HfZrSe4 (P-3m1), +2.25% biaxial strain in the (0001) plane
functional: PET-OMat-S+D3(BJ) (machine-learned potential)
strain energy: 10.01 meV per atom
average of the two in-plane principal stresses (tension taken as positive): 2.821 GPa

ZnMgO2 (P3m1), +1.5% biaxial strain in the (0001) plane
functional: PBE+D3
strain energy: 2.688 meV per atom
average of the two in-plane principal stresses (tension taken as positive): 2.711 GPa